DFT results

NaTiW3Si8N16 (P-6m2) by r2SCAN -> shear modulus 58 GPa, Young's modulus 146 GPa
antiperovskite Sr3SnO by r²SCAN+rVV10 -> elongation of the equilibrium shape 1, flatness of the equilibrium shape 1, mean surface energy of the equilibrium shape 0.88 J/m², formation energy of a 5 nm particle -1.558 eV per atom, sphericity of the equilibrium shape 0.96
TaIr7 (P-6m2) by r2SCAN -> energy of formation -0.31 eV/atom
LiHf3N4 (Pm-3m) by r2SCAN -> shear modulus 194 GPa, Young's modulus 464 GPa
Ag16MnAl7SiB7O32 (P1) by r2SCAN -> density 6.01 g/cm³, energy above competing phases 104 meV/atom, cohesive energy 5.16 eV/atom
KBiIrO6 (Imm2) by HSE06 -> theoretical least direct gap 1.48 eV
CsScZr2N4 (R-3m) by r2SCAN -> theoretical least direct gap 2.01 eV
KTi8Al2Bi2N3 (P4/mmm) by r2SCAN -> energy of formation -0.95 eV/atom
KBa2NiCl3 (P4/mmm), V(Cl)^{0} defect by r²SCAN+rVV10 -> change of the net moment by a vacancy 0.00 μB
AgCu2Ga3O6 (C2/m) by HSE06 -> volume 11.3 Å³/atom
NiTi11O24 (Pmma) by r2SCAN -> density 4.35 g/cm³, energy above competing phases 35 meV/atom, cohesive energy 6.54 eV/atom
SrLa2Ga2O7 (I4/mmm) by r2SCAN -> shear modulus 81 GPa, Young's modulus 210 GPa
VB3 (C2/m) by r2SCAN -> density 4.60 g/cm³, energy above competing phases 72 meV/atom, cohesive energy 6.32 eV/atom, states at Fermi level 0.34 per eV per atom
Ca2La2CuSb4S12 (P1) by r2SCAN -> density 4.31 g/cm³, energy above competing phases 79 meV/atom, cohesive energy 4.10 eV/atom, states at Fermi level 0.28 per eV per atom
CaY2Co (Pnma) by r2SCAN -> volume 27.8 Å³/atom
HfIr (Cmcm), (131) surface by r2SCAN -> work function 4.29 eV
half-Heusler TiCoSb by PBEsol -> shear modulus 82 GPa, Young's modulus 210 GPa; vs observed: Young's modulus 196 GPa (half-Heusler, polycrystal, PEM)
Ra4Te3 (R-3m) by r2SCAN -> density 5.65 g/cm³, energy above competing phases 66 meV/atom, cohesive energy 3.46 eV/atom, states at Fermi level 0.38 per eV per atom
Mg2Zn7Sn2TeO16 (C222_1), Li(Zn) defect by r²SCAN, against HSE06's band edges -> defect's acceptor level, above the valence-band top 1.21 eV, defect's deepest level, from the nearer band edge 1.21 eV
SrCaNi (Cmcm) by BEEF-vdW -> density 3.16 g/cm³, states at Fermi level 0.72 per eV per atom
Sn7OsSi16O48 (P2) by r2SCAN -> volume 12.1 Å³/atom
AgAsO2F2 (021) surface (Cmmm) by r2SCAN -> surface energy 0.43 J/m2
MgNi2As2 (I4/mmm) by r2SCAN -> density 6.30 g/cm³, energy above competing phases 159 meV/atom, cohesive energy 3.65 eV/atom, states at Fermi level 0.43 per eV per atom
Ta3WSi2 (110) surface (Fmm2) by r2SCAN -> work function 4.02 eV
Sr8PbZn15O24 (Pmm2) by HSE06 -> net moment 0.00 μB/atom
Au5Zn (001) surface (C2/m) by LDA -> work function 5.63 eV
NaNi6In13 (I-4m2) by r2SCAN -> density 7.96 g/cm³, energy above competing phases 59 meV/atom, cohesive energy 3.16 eV/atom, states at Fermi level 0.37 per eV per atom
Ti22N29 (C2/m) by r2SCAN -> volume 10.3 Å³/atom
ordered NaAgGa0.25Al1.75O4 (010) surface (P1) by r2SCAN -> surface energy 1.34 J/m2
AgFeO3 (Cmcm) by r²SCAN+U -> net moment 0.00 μB/atom
Ir2Si (111) surface (Pnma) by r2SCAN -> work function 5.10 eV
KHf2N3 (P6_3/mmc) by r2SCAN -> volume 13.9 Å³/atom